Simulation summary

formula, symmetry, case, functional, lowest optical phonon at the zone centre (negative if imaginary) [cm⁻¹]
Zn₄HgAs₃, P4/mmm, -, PET-OMAD-S (machine-learned potential), 39.59
GaAlAsSb, Pmm2, -, DFT-PBE, 66.93
MgB₂, P6/mmm, on the lattice of AlB2, DFT-PBEsol, 427.9
MgZn7Se8, Pm, -, SevenNet-l3i5 (machine-learned potential), 36.32